First-principles data

compound & space group & system & functional & remark & result \\
\hline
clean Cu(100) & - & ordered monolayer of the phosphonic acid C8H19O3P (R-PO(OH)2 → RPO3H* + ½ H2, R = octyl) & optB88-vdW on rev-vdW-DF2 geometries & not checked against measurements; a small difference, which magnifies errors & incremental reaction energy per added molecule (3.94 → 4.51 nm⁻², negative if exothermic) -3.9 eV \\
gas-phase reaction SnH3(nPr) → SnH4 + propene & - & - & r²SCAN-D4//PBE0-D3(BJ) & not checked against measurements & ΔH‡_298K for a single step 307.7 kJ mol⁻¹ \\
Cu substituting for one Si atom at a depth of 0.6 Å in Co/Si-terminated CoSi(100) & - & - & r²SCAN+rVV10 on rescaled rev-vdW-DF2 geometries & the same calculation in rev-vdW-DF2 missed its lab check on pure metals; the slab may have a lower magnetic state & segregation energy relative to the equivalent site 4.4 Å below the surface (negative if this site is favored) -0.02 eV \\
organosilicate glass (SiCOH) with CH3/Si = 2/3 (Si$_{27}$C$_{18}$O$_{45}$H$_{54}$ model) & - & reaction Si-CH3 + CH3OH → Si-OCH3 + CH4 of one molecule with one Si-CH3 bond, attack on Si bonded to 3 O and 1 C, cleaving one typical 1.83 Å bond to C that carries 3 H and 1 Si, at 108°, 111° and 113° to that bond & rev-vdW-DF2 on r²SCAN+rVV10 geometries & barely checked against measurements; the glass is a bond-switching model; probably about 0.2 eV too low, to judge by coupled cluster on molecules & transition-state energy relative to the gas-phase molecule and pristine glass 1.79 eV; activation energy relative to the molecule's lowest-energy state next to the bond 1.75 eV \\
PtSi (platinum monosilicide) & Pnma & free-standing 0.72 nm thick (010) film, 4-layer slab at 300 K, current in the [100] direction & PBEsol on rescaled r²SCAN geometries & not checked against measurements & ballistic conductance divided by width (G$_b$/W) 4.85 G₀/nm; ballistic conductance per unit area 0.522 ×10¹⁵ S/m²; ballistic conductance per unit area normalised by its bulk value 1.16; CRTA conductivity divided by the bulk value at identical τ 0.664 \\
N atom adsorbed on the clean Co(0001) surface & - & surface coverage 1.19 /nm² & r²SCAN+rVV10 & - & E$_{def}$,surf 0.24 eV; E$_{int}$ between the deformed adsorbate and surface -5.23 eV; non-local van der Waals contribution to the adsorption energy -0.11 eV; ΔE$_{ZPE}$ on adsorption 0.09 eV; highest adsorbate harmonic frequency 612 cm^-1 \\
amorphous In-Ga-Zn-O (In:Ga:Zn = 3:1:2) & - & Ga atom (bonded to 4 O and 1 H; to 5 O without the defect; 2.00 Å from the defect) at an O vacancy holding two H (charge +2; as one H on metal and a hydroxyl; the missing O was bonded to 1 In, 1 Ga and 2 Zn; nearest metals Zn at 1.7 Å, Ga at 2.0 Å, Zn at 2.1 Å, In at 3.0 Å and Ga at 3.4 Å) & LAK on r²SCAN geometries & such values missed their lab check; a learned potential made the glass; includes a lasting rearrangement of the glass & ⁷¹Ga quadrupolar coupling constant C_Q 21.7 MHz \\
α-cristobalite SiO2(101) with 4.9 F per nm² & - & etch step (*O)2SiF2 + CF4(g) → (*O)SiF3 + *OCF3 (CF4 breaking the Si-O back bond; once the site has reacted with 1 HF), 1.63 nm² cell & r²SCAN+rVV10 & this method missed its lab check on barriers & energy barrier from the adsorbed reactants to the transition state 3.26 eV; TS energy relative to isolated reactants 3.00 eV; reverse barrier height 2.56 eV; overall activation energy (maximum energy increase from any state to any subsequent state) 3.26 eV \\
an isolated pair of neutral N and Se atoms & - & lowest electronic state found & scalar-relativistic r²SCAN & - & highest occupied molecular orbital energy at a separation of 0.125 Å -3.26 eV; highest occupied molecular orbital energy at a separation of 0.15 Å -3.21 eV; highest occupied molecular orbital energy at a separation of 0.2 Å -3.13 eV; highest occupied molecular orbital energy at a separation of 0.25 Å -3.09 eV; highest occupied molecular orbital energy at a separation of 0.3 Å -2.61 eV; highest occupied molecular orbital energy at a separation of 0.35 Å -2.88 eV \\
Ga-doped layered hexagonal Al$_{0.67}$Sc$_{0.33}$N (33.3% of cation sites, layers held flat) & - & relaxed lattice parameters and positions (zero stress), one Sc$_{16}$Al$_{16}$Ga$_{16}$N$_{48}$ SQS, no configurational averaging & r²SCAN+rVV10 & - & effective CN of N 4.4; average bond length of N 2.027 Å \\
OH/H-terminated Ge(100)-(2×1) (one of each per dimer, all OH on the same side of the dimer row) & - & band of the bend of OH bonded to Ge (the higher in wavenumber of 2 such; one mode per cell) at the reacting site after the step O-H* + HfCl4 → O-HfCl3* + HCl, simulation cell of 1.3 nm² & r²SCAN+rVV10 & the product may have lower forms & harmonic frequency ω 980 cm^-1; harmonic band position after H → D exchange 723 cm^-1 \\
gas-phase dissociation WO(OMe) → WO + OCH3 & - & - & ωB97M-V//ωB97X-D3(BJ) & not checked against measurements; a ground state's spin is unsure & BDE at 0 K 4.28 eV \\